Computed values

[TM] Zr3TaS8 in R-3m, neutral C_i defect, 24-atom cell: average DOS within approximately ±0.4 eV of the Fermi level = 0.274 states/eV per atom
[TASK] V16SiC4 in C2/m, neutral Va_V defect (site 3 of 6), 42-atom cell: average DOS within approximately ±0.4 eV of the Fermi level = 0.692 states/eV per atom